Computed values

Q: What does DFT (r2SCAN) give for the Si(110)/CoZn13 interface?
A: The interfacial energy γ is 0.88 J/m^2.

Task: estimate the DFT (r2SCAN) result for OsO2 on β-Ga2O3(001).
Answer: interfacial energy γ 1.44 J/m^2

Task: estimate the DFT (r2SCAN) result for the 3C-SiC(001)/AuPb3 interface.
Answer: interfacial energy γ 1.62 J/m^2

Q: What does DFT (r2SCAN) give for TiZn2 on AlSb(001)?
A: The interfacial energy γ is 0.78 J/m^2.